CoAgCu (space group No. 156), -4.5% biaxial strain in the (0001) plane | EAM (force field) | energy relative to the unstrained structure 46.15 meV per atom | average in-plane stress (tensile positive) -13.34 GPa
rock-salt ZnO, +1% biaxial strain in the (001) plane, other dimensions held | HSE06 hybrid DFT (remark: doubtful: it includes the strain energy of another functional's geometry) | energy relative to the unstrained structure 2.468 meV per atom
ordered Ge₀.₈₇₅Si₀.₁₂₅ (space group No. 35), +2% biaxial strain in the (001) plane | DFT (PBE) | energy relative to the unstrained structure 8.317 meV per atom | average in-plane stress (tensile positive) 2.731 GPa
AgGaSeTe (space group No. 156), -1.6% uniaxial strain along [0001] | DFT (PBEsol) (remark: doubtful) | energy relative to the unstrained structure 0.983 meV per atom